DFT results

With HSE06, we obtain for a substitutional indium impurity in diamond cubic elemental silicon (charge 0, spin 1/2, about Cs symmetry, nucleus: Si with 4 Si at 2.35 to 2.36 Å, 3.72 Å from the atom with the most spin) (remark: the cell is far too small for this state) a Voronoi spin population of the atom of 0.026 electrons, a site-projected net spin of s character (PAW sphere) of 0.001 electrons, a p-orbital spin population in the atom's PAW sphere of 0.012 electrons and a Nd↑ − Nd↓ in the atom's PAW sphere of 0.001 electrons.
Calculations on a gallium–vacancy defect pair (Ga(Si)–V(C)) in 4H-carborundum [P63mc] (on the hexagonal site of Si and the quasi-cubic site of C, net spin 0 μB at charge +1 and 1 μB at charge 0) with HSE06 + one-dimensional multiphonon theory (remark: from an extrapolated curve; other routes probably dominate; such values missed their lab check badly, and real capture can be far faster) yield a direct multiphonon-emission cross section for conduction-band electron capture at 300 K, q = +1 of 3e-18 cm², a direct multiphonon-emission cross section for conduction-band electron capture at 150 K, q = +1 of 3.4e-18 cm², a direct multiphonon-emission cross section for conduction-band electron capture at 450 K, q = +1 of 3.6e-18 cm², a Cn (300 K, direct multiphonon capture, defect charge q = +1 before capture) of 5.8e-11 cm³/s and an Ea of the electron capture cross section around 300 K, defect initially in charge state +1 of 0.01 eV.
With ωB97X-D3(BJ), we obtain for the product complex of the gas-phase reaction Al(CH3CH(CH3)O)(CH3)2 + Si(OH)(OSiH3)3 → Al(CH3)2(OH) + Si(OSiH3)3(OCH(CH3)2) (singlet; second reactant: a molecular model of a lone silanol; surface modeled: silica) a Si-O bond distance (bond that forms during the reaction) of 1.68 Å and a MBO(Si–O) for the bond formed during the reaction of 0.94.
With r2SCAN+rVV10, we obtain for Fe-doped antipolar orthorhombic Pbca HfO2 with 18.8% Fe on the cation sites and 4.69% charge-compensating O vacancies on the O sites (stress-free, one quasi-random Hf26Fe6O61 cell) an effective coordination number of Fe of 5.1, a mean bond length of iron atoms of 2.004 Å, an effective coordination number of Hf of 6.6, a mean bond length of hafnium atoms of 2.123 Å, an effective coordination number of O of 3.3 and a mean bond length of oxygen atoms of 2.098 Å.
With HSE06, we obtain for H_i near the HfO2/SiO2/Si0.75Ge0.25(001) interface (Si0.75Ge0.25 strained to Si) (6.6 Å into the Si0.75Ge0.25 from interface 4, the lower (001) face of Si0.75Ge0.25 against SiO2, bonded to 2 Si at charge +1, bonded to 1 Si at charge -1) (remark: one site in one model; a metastable level; this method missed its lab check; includes rebonding) a mass-weighted structural difference between the equilibrium geometries in charge states 0 and -1 of 6.3 amu^½ Å.
With PBEsol on r2SCAN+rVV10 geometries, we obtain for a substrate-free HfO2 film with a thickness of 6 cation layers, cut parallel to the (010) plane of the polar Pca21 crystal (polar axis c, 1×2 cell, bare) (remark: not checked against measurements) a surface energy (mean of both faces) of 1.92 J/m², an energy above the bulk monoclinic (P21/c) polymorph of 584.4 meV per cation, a relative energy of the parent bulk polymorph, referenced to bulk monoclinic P21/c of 60.0 meV per cation and an absolute vacuum-level difference between the two surfaces of 0.00 eV.
With r2SCAN+rVV10, we obtain for Cl2 on an amorphous SiO2 film surface with [OH] = 4.1 nm⁻² (coverage 0.69 per nm², intact) (remark: one small patch, and a learned potential made the glass; the surface is metastable, as it has a lower form) a closest H···Cl hydrogen-bonding contact, surface O-H as donor of 2.35 Å and a largest change in Cl-Cl bond length on adsorption of 0.017 Å.
With transition-state theory on RPBE, we obtain for a single Ru adatom at a B step (with a triangular microfacet) of fcc Co(111) (remark: the same calculation in r2SCAN+rVV10 missed its lab check on barriers; the prefactor is assumed, and may be tenfold off; only a scale, as the barrier is under 3 kT) a push-out rate per path for descending the step at 400 °C of 1.2e+11 s⁻¹.